- alpha-quartz SiO2 (P3221), F on O's site next to a vacancy of O, net spin 0 μB at charge +3 and 1 μB at charge +2, in a metastable form at charge +2: DD-r²SCAN (remark: one charge is never the lowest (negative U); the pair isn't bound at some charges; an unsure charge correction; one vibration describes it poorly; from an extrapolated curve; such values missed their lab check) Huang Rhys factor (charge +2, from the geometry of charge +3) 210